We ran r²SCAN+rVV10 on the reaction Si-C + CH3OH → Si-OCH3 + H-C of one molecule with one Si-C bond in H-containing amorphous SiBCN (8 at.% H, simulated as Si₂₈B₂₄N₅₄C₈H₁₀) (at one 1.82 Å bond picked for a low transition state, with the attacked Si bonded to 3 N and 1 C, and the leaving C to 1 B and 2 Si at angles of 106° and 133° to the bond, at the transition state) (remark: the glass is a bond-switching model; other bonds change too; the attacked bond doesn't fully break) and found that its imaginary wavenumber ν̃‡ with the spectator glass atoms fixed is 1158 cm-1, its separation between the Si under attack and the departing C is 1.91 Å, its distance of the molecule's oxygen atom from the attacked silicon atom is 2.09 Å, its d(O_molecule–H_transferred) is 1.28 Å and its C(leaving)–H(transferred) distance is 1.36 Å.

We ran r²SCAN+rVV10 on the reaction La-O + H2 → La-H + H-O of one molecule with one La-O bond in LaAlO₃ (amorphous) (representative La–O bond of 2.68 Å, attacked La 6-coordinated by O, leaving O bonded to 1 Al and 3 La at 92°, 100° and 141° to the bond, transition state) (remark: a learned potential made the glass; other bonds change too; the attacked bond doesn't fully break) and found that its imaginary wavenumber ν̃‡ with the spectator glass atoms fixed is 418 cm-1, its separation between the La under attack and the departing O is 2.88 Å, its distance from the molecule-derived attacking H to the attacked La site is 2.34 Å, its H(attacking)–H(transferred) distance is 1.54 Å and its O(leaving)–H(transferred) distance is 1.00 Å.

When the reaction Y-O + H2 → Y-H + H-O of one molecule with one Y-O bond in Y₂O₃ (amorphous) (in the transition state of attack at Y bonded to 6 O, leaving O bonded to 3 Y at 96° and 131° to the reacting bond, a single 2.32 Å bond selected for low TS energy) is calculated with r²SCAN+rVV10 (remark: a learned potential made the glass; other bonds change too), the imaginary wavenumber ν̃‡ with the spectator glass atoms fixed is 344 cm-1, the separation between the Y under attack and the departing O is 3.29 Å, the distance from the molecule-derived attacking H to the attacked Y site is 2.50 Å, the H(attacking)–H(transferred) distance is 0.91 Å and the O(leaving)–H(transferred) distance is 1.36 Å.

When the reaction Si-O + HCl → Si-Cl + H-O of one molecule with one Si-O bond in B- and P-doped silica glass with B:P:Si = 3:2:14 (simulated as Si₂₈B₆P₄O₇₅) (transition state for one 1.61 Å Si–O bond chosen for a low TS energy, attacked Si bonded to 4 O, leaving O bonded to 2 Si with a bond angle of 140°) is calculated with r²SCAN+rVV10 (remark: the glass is a bond-switching model; the highest of 2 saddles; the attacked bond doesn't fully break), the imaginary wavenumber ν̃‡ with the spectator glass atoms fixed is 432 cm-1, the separation between the Si under attack and the departing O is 1.75 Å, the distance of the molecule's chlorine atom from the attacked silicon atom is 3.17 Å, the d(Cl_molecule–H_transferred) is 2.38 Å and the O(leaving)–H(transferred) distance is 1.00 Å.